Calculated properties

| compound | space group | case | theory | remark | result |
|---|---|---|---|---|---|
| Ni₂Cu₃MnO₆ | P-3m1 | - | PBE+U | - | largest on-site spin moment 4.120 Bohr magnetons |
| HfSc₄GeSi₂O₁₄ | Cm | - | HSE06 | - | theoretical band-gap energy 6.37 eV |
| LiNaTe | Pnma | - | PBEsol | - | ΔH_f -0.99 eV atom⁻¹ |
| MoWSe₄ | - | atomically thin sheet | GLLB-SC | - | theoretical direct band gap 2.164 eV |
| PbCdSe2 | P-6m2 | - | PBE+D3 | doubtful: it includes the strain energy of another functional's geometry | ΔH_f -0.32 eV atom⁻¹ |
| SnWO5 | Pmn21 | -3% biaxial strain in the (001) plane | SevenNet-0 (machine-learned potential) | doubtful | mean atomic volume 14.3 Å3/atom |
| Co3Cu3Cd2N2 | P-4m2 | +0.8% biaxial strain in the (001) plane | PBE | - | mean atomic volume 12.0 Å3/atom |
| Al₂GaInSb₄ | P-42m | - | MACE-MPA-0+D3(BJ) (machine-learned potential) | without LO-TO splitting | highest-frequency Γ mode without LO–TO splitting 300 1/cm |
| Sr2ZrTiO6 | I4/m | - | PBEsol | without LO-TO splitting | highest-frequency Γ mode without LO–TO splitting 807 1/cm |
| Mg₃P₂ | Pn-3m | (111) biaxial strain, ε_∥ = +1.5%, ε_⊥ = 0 | PBE | without LO-TO splitting | highest-frequency Γ mode without LO–TO splitting 367 1/cm |
| Ni₂CoSi₆ | Immm | (001) biaxial strain, ε_∥ = -1.5%, ε_⊥ = 0 | PBEsol | - | density of states N(E) averaged over approximately E_F ± 0.2 eV 0.134 states/eV per atom; total energy per atom referenced to zero strain 7.704 meV/atom; mean in-plane stress σ_∥ (positive = tensile) -6.768 GPa |
| ZnMg₅O₆ | P31m | at 20 gigapascals | PBEsol | - | mean atomic volume 9.9 Å3/atom |
| Ni₂CoTiGe₄ | Pm | - | PBEsol | - | crystal density 7.738 g/cm^3; mean nearest-neighbour distance 2.393 angstrom; unit-cell edge length c 5.518 angstrom; conventional unit-cell parameter β 90.90 °; mean first-shell distance at the Ge site 2.662 angstrom |
| NiBrI | R3m | - | PBE+D3(BJ) | - | net magnetization 0.00 μ_B/atom |
| SnSiO₄ | Cc | ε_[100] = -1.5%, uniaxial | PBE | doubtful | hole effective mass (harmonic mean over directions) 5.715 m0 |
| Zn₂CaSb₂ | P-3m1 | at 2 gigapascals | PBEsol | doubtful | density of states N(E) averaged over approximately E_F ± 0.2 eV 0.046 states/eV per atom |
| AlBN2 | P3m1 | at 5 GPa | r2SCAN | doubtful | effective mass of electrons 0.76 m0 |
| GeSb₂Te₄ | - | atomically thin sheet, uniaxially strained in-plane by -1%, normal to a shortest lattice vector | PBEsol | doubtful | VBM depth below vacuum 4.48 eV |
| PtTiS₂Se₂ | P2/m | - | r2SCAN | doubtful: the gap is so narrow that the bands may be inverted | effective mass of electrons 0.77 m0 |
| In₄PAs₂Sb | R3m | biaxially strained by +2% in the (0001) plane | PBEsol | - | total energy per atom referenced to zero strain 7.574 meV/atom; mean in-plane stress σ_∥ (positive = tensile) 2.025 GPa |
| siderite (FeCO3) | R-3c | -1% biaxial strain in the (11-20) plane | r2SCAN | - | net magnetization 0.80 μ_B/atom |
| Cd₂SeTe | P3m1 | (0001) biaxial strain, ε_∥ = +3%, ε_⊥ = 0 | PBE0@PBE | - | theoretical band-gap energy 1.46 eV |
| Sb₄S₃SeTe₂ | - | atomically thin sheet, uniaxial ε = +4% along the shortest lattice translation | PBEsol | doubtful | EA 4.85 eV |
| GaAlN₂ | P3m1 | - | PET-OMAD-S (machine-learned potential) | - | arithmetic mean of the Voigt and Reuss shear moduli 106.2 GPa; Young's modulus E in the Hill approximation 268.4 GPa; elastic tensor component C11 347.2 GPa; elastic tensor component C12 130.8 GPa; elastic tensor component C13 94.89 GPa; elastic tensor component C33 362.9 GPa |